Compound	Space group	Theory	Result
Al₂Cu₃Ca	P6/mmm	r²SCAN	interband ε2 (0.5 eV) 83; interband ε2 (0.75 eV) 46; interband ε2 (1 eV) 29; interband ε2 (1.25 eV) 13; interband ε2 (1.5 eV) 8.1; interband ε2 (2 eV) 10
RbCs₂I₃	P3̄m1	r²SCAN+rVV10 shifted to the HSE06 gap	onset of direct absorption at 1 per μm 4.97 eV; calculated onset above band gap 0.02 eV; onset of direct absorption at 10 per μm 5.46 eV; direct absorption at 589 nm 0.00 per μm; efficiency of an ideal solar cell 0.5 μm thick by direct absorption 0.0 %
In₃PtRh₂La₃	P6̄2m	r²SCAN	interband ε2 (0.5 eV) 82; interband ε2 (0.75 eV) 48; interband ε2 (1 eV) 27; interband ε2 (1.25 eV) 22; interband ε2 (1.5 eV) 23; interband ε2 (2 eV) 20
Ba3LaPt2O9	C2/c	r²SCAN	density 7.62 g/cm³